compound; symmetry; method; remark; formation energy [eV per atom]
S8V3W; P-6m2, no. 187; rVV10; -; -0.97
B2BaO7Sb2; R32, no. 155; RPA@r2SCAN; doubtful: it includes the strain energy of another functional's geometry; -2.29
Y4Fe4BC3; I4mm; PET-OMat-S (machine-learned potential); -; -0.30
SrCaAl2; Amm2; mBEEF; doubtful: it relaxed to a cell whose proportions differ from the given one's by over 8%; -0.24
CoF6W; R-3, no. 148; optB88-vdW; doubtful: it includes the strain energy of another functional's geometry; -2.28
BaSb; C2/m; PBEsol; -; -0.97
AgGaMg2Te4; I-42m, no. 121; optPBE-vdW; -; -0.59
CuPtTa; P-6m2, no. 187; MACE-MPA-0 (machine-learned potential); -; -0.39
Al2As3In2Sb; R3m, no. 160; LAK; doubtful: it includes the strain energy of another functional's geometry; -0.38
HgGa2PbBr4; C2/m; PBEsol; -; -0.66
Al3As5In3P; P3m1, no. 156; MACE-MPA-0 (machine-learned potential); -; -0.35
Hg2S4Si; I-4, no. 82; WC; doubtful: it includes the strain energy of another functional's geometry; -0.41